{"formula": "NiTaB2(001)", "sg": "Pnma, No. 62", "case": "8.1 Å slab", "xc": "PBEsol", "surface energy [J/m2]": 3.34}
{"formula": "Li3Al2GaO6", "sg": "C2/m", "case": "(010) surface, 4.3 Å film", "xc": "PET-OMat-S (machine-learned potential)", "surface energy [J/m2]": 2.01}
{"formula": "chalcopyrite AgInSe2", "sg": "I-42d", "case": "(110) surface, 4.3 Å film", "xc": "PBE+D3", "remark": "doubtful: it includes the strain energy of another functional's geometry", "surface energy [J/m2]": 0.47}
{"formula": "AuMg3(0001)", "sg": "P63/mmc, No. 194", "case": "12.8 Å slab", "xc": "PBE", "surface energy [J/m2]": 0.87}